Task: estimate the optB88-vdW//rev-vdW-DF2 result for the reaction MoF* + H* → Mo* + HF* on Mo/N-terminated β-Mo2N(001) (remark: the same calculation in rev-vdW-DF2 missed its lab check; the saddle is only one stage's, and another may be higher; DFT didn't follow the whole path).
Answer: E_TS − E_IS, with the reactants adsorbed separately as the initial state 2.28 eV

Task: estimate the scalar-relativistic PBE0 result for an isolated pair of neutral Cl and W atoms (lowest electronic state found, relative to the separate atoms) (remark: not checked against measurements).
Answer: two-body interaction energy at 0.7 Å separation 554.8 eV, two-body interaction energy at 0.8 Å separation 339.0 eV and two-body interaction energy at 0.9 Å separation 209.2 eV

Q: What does PBEsol ΔSCF on r2SCAN+rVV10 geometries give for a C atom (in C2F3O2; bonded to 3 F and C) of the adsorbed product of the step OH* + CF3COOH → O2CCF3* + H2O on hydroxylated α-Al₂O₃(0001) surface with 15.3 bridging OH groups per nm² (coverage 0.73 per nm²) (remark: its lab check passed, but had no case like this; the product may have lower forms)?
A: The C 1s binding energy (referenced to the vacuum level of the adsorbate-free surface, calibrated to one measured line) is 296.62 eV.

Task: estimate the RPBE//rev-vdW-DF2 result for the (110) surface of Ni2Si in Pnma (outer planes as cut: Si/Ni/Ni/Ni at depths of 0.0/0.1/0.5/0.8 Å, axes: 5.0 × 3.7 × 7.0 Å) (remark: not checked against measurements).
Answer: surface energy σ 1.73 J m⁻²